Formula; Space group; System; Functional; Remark; Result
alpha-Al2O3; R-3c; La on Al's site next to La on Al's site, charge 0, atom: Al with 6 O at 1.83 to 2.12 Å, 4.7 Å from the defect; DFT (r2SCAN); -; "Bader charge of Al (ground state) 2.51 e; change in the Bader charge of Al (from the perfect crystal) 0.00 e"
bare (111)-oriented aluminum surface; -; "surface Al atom (bonded to 6 Al, and to Cl of the adsorbate; 0.3 Å above the adsorbate-free surface's top heavy atom) beside the adsorbed product of the step WCl5 → WCl4* + Cl*, coverage = 0.91/nm2"; r2SCAN on r2SCAN+rVV10 geometries; the product may have lower forms; "Bader charge of Al (ground state) 0.84 e; Bader charge of Al (with the core hole, counting its charge) -0.41 e"